HfZrO4 (Pc), La on Zr's site next to W on Hf's site, polar orthorhombic phase, Hf and Zr in alternate (001) planes, charge +1, atom: W with 7 O at 1.84 to 2.28 Å, part of the defect
functional: PBEsol ΔSCF on r²SCAN geometries
remark: such values missed their lab check, which had only other elements
core-level W 4f binding-energy shift (relative to W on Hf's site at charge +2): -0.22 eV

gaseous ScCl2(OSiMe3), name: dichloro(trimethylsiloxo)scandium
functional: ωB97M-V//ωB97X-D3(BJ)
C 2p share of the orbital emptied by vertical ionization: 50 %
O 2p share of the orbital emptied by vertical ionization: 25 %
Si 3p share of the orbital emptied by vertical ionization: 8 %
H 1s share of the orbital emptied by vertical ionization: 5 %
Cl 3p share of the orbital emptied by vertical ionization: 5 %
root-mean-square radius of the orbital emptied by vertical ionization: 2.1 Å

intermediate in the aqueous cleavage of the Si-O bond of Si(OH)3-OPO(OH)2 (a cluster model of phosphosilicate glass) by HF with HCl, 3 further explicit waters, etchant at 1 mol/L, its parts already together, associative path; at this point: adduct
functional: B3LYP-D4/C-PCM
Si-O distance (bond to the leaving group): 1.812 Å
Si-F distance (new bond): 1.699 Å
angle between the new bond and the bond to the leaving group: 178 degrees

reactant complex for gas-phase abstraction from IrH(CO)4 by atomic oxygen to give Ir(CO)4 and OH, triplet state
functional: PBE0-D3(BJ)//ωB97X-D3(BJ)
remark: not checked against measurements; strong spin-orbit coupling is left out
enthalpy at 298 K relative to the separated reactants: -27.4 kJ/mol

Σ17 (530)[001] symmetric tilt boundary in bcc molybdenum containing tungsten impurities, 1.15 solute atoms/nm²
functional: r2SCAN meta-GGA
remark: this method missed its lab check; the solute's site lies off the boundary plane
segregation energy from its most stable site in bulk Mo (negative if bound) (most stable site): 0.03 eV

wurtzite aluminium nitride (P6_3mc), complex formed by an Al-site vacancy and Mg incorporated on the Al sublattice, charge -1, spin 3/2, about Cs symmetry, nucleus: Al with 4 N at 1.83 to 1.90 Å, 1.83 Å from the atom with the most spin, mean of 2 alike
functional: DD-PBE0 on HSE06 geometries
remark: the isotropic part lacks core polarization
isotropic ²⁷Al hyperfine coupling a: -9.19 MHz
axial ²⁷Al hyperfine coupling b (A∥ = a + 2b): 0.52 MHz

Si–H bond-breaking reaction of the model silicon cluster SiH(SiH3)2-H with OH⁻ in water, 2 additional explicit H₂O, etchant at 1 mol L⁻¹, associative reaction path
functional: ωB97M-V/SMD//B3LYP-D4
remark: this method missed its lab check; rough, as its top isn't a saddle
Gibbs energy barrier at 25 °C (largest rise from the reactants or any minimum reached first): 52.6 kJ/mol
log10 of the Eyring rate per bond in s⁻¹ (25 °C, 1 mol/L of etchant): 3.6
log10 of the second-order Eyring rate constant per bond in L mol⁻¹ s⁻¹ (25 °C, dilute limit): 3.6

initially bare Ir(100), after adsorbing 10.2 Br per nm², reaction Br(g) → Br(surface), 1.18 nm² cell
functional: RPBE//r²SCAN+rVV10
remark: r2SCAN+rVV10 missed its lab check
mean reaction energy (from zero up to this coverage): -1.93 eV

In at the coincidence interface between Ru(0001) and bcc Ta(110), substitution on the most open Ru site at one solute atom per 0.76 nm², 6:5 surface-cell supercell, twisted 19.5°, Ta strained by 0.2% and -1.8%
functional: r2SCAN meta-GGA
remark: not checked against measurements; an idealized interface, with no sites tried inside the Ta
segregation energy from a substitutional site in bulk Ru (negative if bound): -0.35 eV

an N vacancy with added H near the interface of HfO2 on GaN(0001), 1.5 Å into the GaN from interface 1, the Ga face, (0001), of GaN against HfO2
functional: TASK
remark: one site in one model; a metastable level in HSE06; includes a wider rearrangement of the stack; its depth differs with its charge; the same calculation in HSE06 missed its lab check
transition level above valence band of GaN (+1/0): 1.88 eV
transition level above valence band of GaN (0/-1): 3.07 eV
transition level above valence band of GaN (-1/-2): 2.77 eV

Be/Si co-substituted wurtzite GaN with cation-site fractions of 8.33% Be and 8.33% Si, zero pressure, single Ga40Be4Si4N48 SQS realization, lowest switching path found with all atoms free to move independently, 48 f.u.
functional: r²SCAN+rVV10
volume per cation site (at the transition state): 22.13 Å³
c/a ratio (at the transition state): 1.651
calculated band gap (at the transition state): 2.46 eV

amorphous 1:3:6 indium-gallium-zinc oxide, In atom (with a share of the trapped electrons; neighbours O at 2.13, 2.17, 2.27 and 2.36 Å; nearest metal Zn at 2.61 Å; 5.11 Å from the defect) at an O vacancy holding one H (charge -1; as H on metal; the missing O was bonded to 1 Ga and 2 Zn; nearest metals Ga at 1.8 Å, Zn at 1.9 Å, Zn at 2.5 Å, Ga at 2.9 Å and Zn at 3.4 Å)
functional: r2SCAN meta-GGA
remark: such values missed their lab check, which had only other elements; a learned potential made the glass; it may ionize in a larger cell; metals trap two of the electrons, and in HSE06 such forms are almost never as stable as charge +1
quadrupole coupling C_Q of ¹¹⁵In: -342 MHz
field-gradient asymmetry η: 0.76

zinc-blende gallium monophosphide (F-43m), complex formed by Zn incorporated on the Ga sublattice and O incorporated on the P sublattice, charge -1, spin 1/2, about Cs symmetry, nucleus: Ga with 4 P at 2.36 to 2.37 Å, 3.94 Å from the atom with the most spin
functional: DD-PBE0 on HSE06 geometries
remark: this charge is never the stable one
net spin on the atom (in its Voronoi cell): 0.022 electrons

alpha-quartz SiO2 (P3221), C on O's site next to P on Si's site, net spin 1 μB at charge +2 and 2 μB at charge +1, in a metastable form at charge +1
functional: r2SCAN meta-GGA
remark: one charge is never the lowest (negative U); it has rearranged away from the named sites; a lower electronic state was found; the pair isn't bound at some charges; the carrier changes its orbital on the way; one vibration describes it poorly; such barriers missed their lab check, and real ones can be far lower
Marcus capture barrier (electron capture at charge +2): 0.33 eV
classical capture barrier from the configuration-coordinate curves (hole capture at charge +1): 0.15 eV
Marcus capture barrier (hole capture at charge +1): 0.00 eV

hydroxylated monoclinic HfO2(001) surface bearing 7.6 bridging OH per nm², reaction O-H* + O-Ta(NMe2)4* → (O)2Ta(NMe2)3* + HNMe2 (later ligand exchange; following O-H* + Ta(NMe2)5 → O-Ta(NMe2)4* + HNMe2; the grafted Ta is bonded to two O and one OH of the surface), in-plane supercell area of 1.06 nm²
functional: transition-state theory on rev-vdW-DF2//r²SCAN+rVV10
remark: r2SCAN+rVV10 missed its lab check on barriers; a higher saddle may lie on the way
log10 of the rate constant of crossing the barrier in s⁻¹ (100 °C): 11.0
log10 of the rate constant of crossing the barrier in s⁻¹ (200 °C): 11.5
log10 of the rate constant of crossing the barrier in s⁻¹ (300 °C): 11.9
log10 of the rate constant of crossing the barrier in s⁻¹ (400 °C): 12.1

clean Cu(110) surface after addition of 8.4 Cl/nm², recoil ejection of CuCl from the surface, CuCl incl. shared ligands, outward surface-normal recoil of 5.587 eV (one trajectory), 7 Cu-Cu, 1 Cu-Cl, 2 Cl-Cu surface bonds, Cu 1.82 Å below the top atom, 0.72 nm² cell, 0 K
functional: r²SCAN molecular dynamics
kinetic energy of the CuCl along the normal (at 16.34 fs): 4.89 eV
kinetic energy of the CuCl along the normal (at 33.98 fs): 3.97 eV
kinetic energy of the CuCl along the normal (at 51.83 fs): 3.50 eV
kinetic energy of the CuCl along the normal (at 71.16 fs): 3.11 eV
kinetic energy of the CuCl along the normal (at 91.88 fs): 2.71 eV
kinetic energy of the CuCl along the normal (at 114.77 fs): 2.27 eV

CH3 adsorbed on η2-CuAl(001) terminated by Al and Cu (axes b < c < a)
functional: detailed balance with unit sticking on r²SCAN+rVV10//rev-vdW-DF2
remark: the same calculation in rev-vdW-DF2 missed its lab check on binding energies
log10 of the desorption rate constant in s⁻¹ (200 °C): -7.8
log10 of the desorption rate constant in s⁻¹ (300 °C): -3.7
log10 of the desorption rate constant in s⁻¹ (400 °C): -0.9

amorphous In-Ga-Zn oxide (In:Ga:Zn = 5:1:3), O atom (bonded to 2 In and 2 Zn; 3.88 Å from the defect) at an O vacancy holding one H (charge -1; as H on metal; the missing O was bonded to 2 In and 2 Zn; nearest metals In at 1.6 Å, In at 2.0 Å, Zn at 2.1 Å, Zn at 3.2 Å and Zn at 3.5 Å)
functional: r2SCAN meta-GGA
remark: such values missed their lab check; a learned potential made the glass; metals trap two of the electrons, and in HSE06 such forms are almost never as stable as charge +1; the sign means little, as η is near 1
quadrupole coupling C_Q of ¹⁷O: -1.76 MHz
field-gradient asymmetry η: 0.98

shorted Ga0.67Sc0.33N thin-film capacitor (wurtzite structure, (0001) orientation) with TiB2(0001) electrodes terminated by boron, 8 cation planes thick, ordered alloy with zigzag chains of the rarer cation, AlB2-type TiB2 strained to fit the film, single domain
functional: LDA on r²SCAN+rVV10 geometries
remark: the same calculation in HSE06 missed its lab check; the electrode is strained by up to 5.3%; an electrode reconstructed; an interface reacted
electron barrier (interface that the polarization points away from): 1.47 eV
electron barrier (interface that the polarization points toward): 2.32 eV
hole barrier (interface that the polarization points away from): 1.60 eV
hole barrier (interface that the polarization points toward): 0.75 eV

amorphous 2:1:2 indium-gallium-zinc oxide, O atom (neighbours Ga at 1.82 Å (which has 4 O), Zn at 2.00 Å (4 O), In at 2.16 Å (5 O), In at 2.40 Å (6 O)), defect-free, melt-quenched sample 7
functional: r²SCAN ΔSCF
remark: not checked against measurements; a learned potential made the glass
core-level O 1s binding-energy shift (relative to its element's mean in the defect-free film): 0.40 eV

amorphous In-Ga-Zn oxide (In:Ga:Zn = 1:1:4), O atom (bonded to 1 In, 1 Ga and 2 Zn; 3.22 Å from the defect) at an O vacancy (charge 0; the missing O was bonded to 2 Ga and 2 Zn; nearest metals Ga at 1.5 Å, Ga at 1.6 Å, Zn at 2.5 Å, Zn at 2.8 Å and Zn at 3.3 Å)
functional: HSE06 on r²SCAN geometries
remark: such values missed their lab check; a learned potential made the glass; includes a lasting rearrangement of the glass
quadrupole coupling C_Q of ¹⁷O: -2.96 MHz

platinum dialuminide (Fm-3m), free-standing 1.15 nm diameter [100] nanowire, wire stoichiometry Al24Pt12, 36 atoms in the 1D unit cell, temperature 300 K, axial current flow
functional: RPBE on rescaled r²SCAN geometries
remark: not checked against measurements; partly reconstructed from the ideal cut
ballistic conductance (Fermi level shifted by -0.2 eV): 5.52 G₀
ballistic conductance (Fermi level shifted by -0.1 eV): 5.29 G₀
ballistic conductance (Fermi level shifted by +0.1 eV): 5.21 G₀
ballistic conductance (Fermi level shifted by +0.2 eV): 5.57 G₀

Sn-for-Al substitution at the (211) twin boundary in θ-CuAl2, 2.71 solute atoms/nm²
functional: r2SCAN meta-GGA
remark: may include another fault beside the boundary
shortest Sn-Cu distance: 2.60 Å
shortest Sn-Al distance: 2.79 Å
expansion normal to the boundary, relative to the clean one: 0.14 Å

C at the Σ13 (510)[001] symmetric tilt grain boundary in bcc W, interstitial, 3.91 solute atoms per nm²
functional: r²SCAN + Landauer transport
remark: this method missed its lab check on pure metals' clean boundaries; may not be converged
specific resistance added to the clean boundary's: 0.693 fΩ m²
specific resistance: 1.48 fΩ m²
mean electron reflection probability: 56.5 %
Landauer conductance per area: 0.3818 ×10¹⁵ S/m²

TaI5(g) + 3 Al(CH3)3(g) → Al3Ta(s) + 2 C2H6(g) + 5 CH3I(g)
functional: optB88-vdW//rev-vdW-DF2
remark: this method missed its lab check, putting depositions too far uphill
electronic reaction energy: 1.54 eV
reaction free energy with each gas at 1 bar (200 °C): 0.77 eV
reaction free energy with each gas at 1 bar (300 °C): 0.59 eV
reaction free energy with each gas at 1 bar (400 °C): 0.41 eV

zinc-blende gallium monoarsenide (F-43m), complex formed by a Ga-site vacancy and Se incorporated on the As sublattice, charge -1, spin 1/2, about Cs symmetry, nucleus: Se with 3 Ga at 2.48 Å, part of the defect, 3.8 Å from the atom with the most spin
functional: r²SCAN on HSE06 geometries
remark: probably depends on the cell's size; the isotropic part lacks core polarization; in a test radical the isotropic part was over 25% off the all-electron value
isotropic ⁷⁷Se hyperfine coupling a: -0.43 MHz
axial ⁷⁷Se hyperfine coupling b (A∥ = a + 2b): 2.74 MHz

non-crystalline La2Si2O7, reaction Si-O + HBr → Si-Br + H-O of one molecule with one Si-O bond, one bond chosen for product stability, 1.7 Å long, coordination 4 O at the attacked Si and 2 Si at the leaving O, angle at that O 140°
functional: r²SCAN+rVV10
remark: a learned potential made the glass; other bonds change too; the molecule splits at another bond first
zero-point correction to the reaction energy (from the free gas and the empty glass): 0.13 eV

hydroxylated α-Al2O3(0001), with 15.3 bridging OH per nm², reaction O-H* + MnCp2 → O-Mn(C5H5)* + CpH (first ligand exchange), 1.37 nm² cell
functional: HSE06-D3(BJ)//r²SCAN+rVV10
remark: r2SCAN+rVV10 missed its lab check on barriers; a higher saddle may lie on the way; a spin crossing wasn't calculated; the saddle covers only a later part of the step; the saddle covers only part of the step
reverse barrier (from the adsorbed products): 0.17 eV

cluster of 5 Au atoms on a MoSe2 monolayer, lowest-lying isomer found, unreacted with the support
functional: rev-vdW-DF2
remark: the same calculation in r2SCAN+rVV10 missed its lab check
binding energy per atom against isolated adatoms (positive if bound): 1.16 eV
energy to detach one atom as an isolated adatom: 1.19 eV
energy per atom relative to the bulk metal: 1.27 eV
binding energy per atom against free atoms (positive if bound): 2.10 eV
energy to split into adsorbed clusters of 3 and 2 atoms: 1.29 eV

nitrogen vacancy near the SiO2/GaN(1-100) interface, 3.3 Å into the GaN from interface 1, total charge +1, reaction: the N vacancy + H2 → 2 H on its cations
functional: HISS
remark: one path at one site in one model; not checked against measurements
forward barrier: 0.19 eV
reverse barrier: 1.41 eV
reaction energy (final less initial state): -1.22 eV

zeta-niobia, Er incorporated on the Nb sublattice, atoms exchanged with reservoirs of the pure elements
functional: HSE06 hybrid DFT
remark: a hybrid suits this metal reservoir poorly; the guest's 4f shell is frozen; not checked against measurements
formation energy with Fermi level in mid gap: 1.07 eV
most stable charge with Fermi level in mid gap: -2 e
formation energy with Fermi level at valence band top (charge 0): 2.06 eV
formation energy with Fermi level at valence band top (charge -2): 5.15 eV

polar Pca2₁ Hf0.5Zr0.5O2 with cation-site Y and anion-site H fractions of 3.12% and 1.56% respectively, zero pressure, single Zr16Hf15YO63H SQS realization, lowest switching path found with all atoms free to move independently, 32 f.u.
functional: r²SCAN+rVV10
remark: not checked against measurements; its saddle is one of uniform reversal
switching barrier: 55.6 meV per formula unit